Computed values

Compound; Space group; System; Theory; Result
Cd₅Hg₃S₇Se; R3m; -; Stillinger-Weber (force field); "shear modulus (Hill average) 33.08 GPa; Young's modulus (Hill average) 84.23 GPa; elastic constant C11 109.2 GPa; elastic constant C12 38.99 GPa; elastic constant C13 36.71 GPa; elastic constant C33 114.0 GPa"
HfSTe; P3m1; +2% uniaxial strain along [11-20]; AM05; "density of states within about 0.2 eV of the Fermi level 0.192 states/eV per atom; mean Fermi velocity 3.752 10⁵ m/s"